Formula & Symmetry & System & Functional & Result & measured \\
\hline
MgMnCoPt & F$\bar{4}$3m & - & r2SCAN & mean density of states in a window of roughly ±0.2 eV centred on E$_F$ 0.788 states/eV per atom; average Fermi velocity 2.841 10⁵ m/s; spin polarization near the Fermi level -56.44 %; arithmetic mean of the Voigt and Reuss shear moduli 57.02 GPa; isotropic Young's modulus in the Voigt–Reuss–Hill (VRH) scheme 146.3 GPa; elastic stiffness coefficient c$_{11}$ 150.9 GPa & - \\
MnP-type palladium monogermanide & Pnma & - & MS2 & mean density of states in a window of roughly ±0.2 eV centred on E$_F$ 0.243 states/eV per atom & - \\
SrCaIrPtSn$_4$ & Amm2 & (001) biaxial strain, ε = -1% & PBEsol & mean density of states in a window of roughly ±0.2 eV centred on E$_F$ 0.386 states/eV per atom; total energy per atom referenced to zero strain 2.487 meV atom⁻¹; avg. in-plane stress (+ = tension) -1.792 GPa & - \\
Sr$_2$LaWO$_6$ & C2/m & (001) biaxial strain, ε = +0.5% & r2SCAN & mean density of states in a window of roughly ±0.2 eV centred on E$_F$ 0.443 states/eV per atom; total energy per atom referenced to zero strain 0.302 meV atom⁻¹; avg. in-plane stress (+ = tension) 0.763 GPa & - \\
Y$_2$Au$_3$Si & Pmm2 & biaxially strained by +1.5% in the (100) plane, cell otherwise fixed & MS-PBEl & mean density of states in a window of roughly ±0.2 eV centred on E$_F$ 0.427 states/eV per atom & - \\
ScFe$_2$Ga$_4$ & I4/mmm & under 2 GPa & MS1 & mean density of states in a window of roughly ±0.2 eV centred on E$_F$ 0.367 states/eV per atom; spin polarization near the Fermi level -4.93 %; maximum atom-resolved spin moment 1.889 μ_B & - \\
PdAl$_2$ & Fm$\bar{3}$m & (110) biaxial strain, ε = -1% & r2SCAN & mean density of states in a window of roughly ±0.2 eV centred on E$_F$ 0.366 states/eV per atom; average Fermi velocity 11.07 10⁵ m/s; total energy per atom referenced to zero strain 1.518 meV atom⁻¹; avg. in-plane stress (+ = tension) -1.687 GPa & - \\
PtTa2S4Se2 & C2/m & +1.2% uniaxial strain along [010] & OFR2 & mean density of states in a window of roughly ±0.2 eV centred on E$_F$ 0.140 states/eV per atom & - \\
W$_3$Mo$_2$Ru$_5$ & P4/mmm & - & PBEsol & mean density of states in a window of roughly ±0.2 eV centred on E$_F$ 0.977 states/eV per atom; arithmetic mean of the Voigt and Reuss shear moduli 135.1 GPa; isotropic Young's modulus in the Voigt–Reuss–Hill (VRH) scheme 355.1 GPa; elastic stiffness coefficient c$_{11}$ 556.8 GPa; elastic stiffness coefficient c$_{12}$ 136.1 GPa; elastic stiffness coefficient c$_{13}$ 257.9 GPa & - \\
TiTaRu$_2$Ga$_4$ & P4mm & - & optB86b-vdW & mean density of states in a window of roughly ±0.2 eV centred on E$_F$ 0.700 states/eV per atom & - \\
Ge2Si2C & Imm2 & -1.2% biaxial strain in the (100) plane & TM & mean density of states in a window of roughly ±0.2 eV centred on E$_F$ 0.079 states/eV per atom & - \\
YCuSi & P4/nmm & - & LDA (VWN) & mean density of states in a window of roughly ±0.2 eV centred on E$_F$ 0.386 states/eV per atom & - \\
Sc3Fe2RuSi3 & Amm2 & -3.6% biaxial strain in the (001) plane & OFR2 & mean density of states in a window of roughly ±0.2 eV centred on E$_F$ 0.362 states/eV per atom; spin polarization near the Fermi level 23.56 %; maximum atom-resolved spin moment 0.367 μ_B & - \\
USb & Fm-3m & - & r2SCAN & mean density of states in a window of roughly ±0.2 eV centred on E$_F$ 0.976 states/eV per atom; average Fermi velocity 1.488 10⁵ m/s; spin polarization near the Fermi level 83.90 %; maximum atom-resolved spin moment 2.693 μ_B & ordered moment 2.73 μB (for U) \\
Lu$_4$AsSb$_2$Bi & P2/m & - & PBEsol & mean density of states in a window of roughly ±0.2 eV centred on E$_F$ 0.147 states/eV per atom & - \\
SrLaZn$_2$Si$_2$ & P$\bar{3}$m1 & - & WC & mean density of states in a window of roughly ±0.2 eV centred on E$_F$ 0.419 states/eV per atom & - \\
KLaP & Imm2 & under 6 GPa & WC & mean density of states in a window of roughly ±0.2 eV centred on E$_F$ 0.580 states/eV per atom & - \\
PdCuZn$_4$ & C2/m & - & LDA (VWN) & mean density of states in a window of roughly ±0.2 eV centred on E$_F$ 0.278 states/eV per atom & - \\
TiPt$_2$S$_2$Se$_4$ & P3m1 & under 1.5 GPa & rVV10 & mean density of states in a window of roughly ±0.2 eV centred on E$_F$ 0.329 states/eV per atom & - \\
LaIrAg & Imma & - & r2SCAN & mean density of states in a window of roughly ±0.2 eV centred on E$_F$ 0.466 states/eV per atom & - \\
TaW$_2$S$_6$ & Cm & uniaxially strained by +0.8% along [010] & r²SCAN+D3(BJ) & mean density of states in a window of roughly ±0.2 eV centred on E$_F$ 0.282 states/eV per atom; total energy per atom referenced to zero strain 0.737 meV atom⁻¹; uniaxial tensile stress (negative in compression) 1.761 GPa & - \\
Hf2VS2Se4 & P-3m1 & -1.6% uniaxial strain along [0001] & v2-sregTM & mean density of states in a window of roughly ±0.2 eV centred on E$_F$ 0.253 states/eV per atom; spin polarization near the Fermi level 77.73 %; maximum atom-resolved spin moment 1.292 μ_B & - \\
Hf$_2$Co$_2$Pt & P4/mbm & - & PBEsol+SOC & mean density of states in a window of roughly ±0.2 eV centred on E$_F$ 0.982 states/eV per atom; maximum atom-resolved spin moment 0.404 μ_B; maximum absolute local orbital moment 0.020 μ_B & - \\
AuAg$_4$ & I4/m & - & WC & mean density of states in a window of roughly ±0.2 eV centred on E$_F$ 0.267 states/eV per atom & - \\